DFT results

| crystal | system | method | shortest nonbonded distance from N of the adsorbed species to Se of the substrate surface [Å] | largest change in N–H bond distance upon adsorption [Å] |
|---|---|---|---|---|
| NH3/monolayer WSe2, freestanding | molecular adsorption, coverage 0.66 nm⁻² | r²SCAN+rVV10 | 3.42 | 0.001 |